Simulation summary

We ran DFT (PBEsol) on Au5Cl3Br2 in Immm and found that its density of states within about 0.2 eV of the Fermi level is 0.202 states/eV per atom.
When La2Au4CdGe in R-3m is calculated with DFT (PBEsol), the density of states within about 0.2 eV of the Fermi level is 0.463 states/eV per atom.
When a sheet of ZrTe2 (+1.5% biaxial strain in its plane) is calculated with revPBE, the density of states within about 0.2 eV of the Fermi level is 0.223 states/eV per atom and the mean in-plane stress, positive in tension is 0.689 N/m.
When NbWCo4 in F-43m is calculated with AM05, the density of states within about 0.2 eV of the Fermi level is 1.703 states/eV per atom, the spin polarisation near the Fermi level is -4.59 % and the largest spin moment on one atom is 0.114 μB.
When InGaSbAs in P3m1 is calculated with DFT (PBEsol), the density of states within about 0.2 eV of the Fermi level is 0.130 states/eV per atom.
When PbHgSeTe in P4/mmm (external pressure of 4 GPa) is calculated with SCAN, the density of states within about 0.2 eV of the Fermi level is 0.244 states/eV per atom and the mean Fermi velocity is 7.778 10⁵ m/s.
When B2 RuAl (external pressure of 12 GPa) is calculated with DFT (PBE), the density of states within about 0.2 eV of the Fermi level is 0.753 states/eV per atom and the mean Fermi velocity is 5.805 10⁵ m/s.
When Sc6Lu2CN in Fm-3m is calculated with WC, the density of states within about 0.2 eV of the Fermi level is 1.713 states/eV per atom.
When rock salt BiSe is calculated with DFT (PBE), the density of states within about 0.2 eV of the Fermi level is 0.750 states/eV per atom and the mean Fermi velocity is 9.448 10⁵ m/s.
When Sn2GeSi in R3m is calculated with DFT (PBE), the density of states within about 0.2 eV of the Fermi level is 0.193 states/eV per atom and the mean Fermi velocity is 5.042 10⁵ m/s.
When WP in P63/mmc is calculated with r2SCAN meta-GGA, the density of states within about 0.2 eV of the Fermi level is 0.355 states/eV per atom and the mean Fermi velocity is 7.144 10⁵ m/s.
When PtNi3GeSi3 in Pm is calculated with revTPSS, the density of states within about 0.2 eV of the Fermi level is 0.294 states/eV per atom.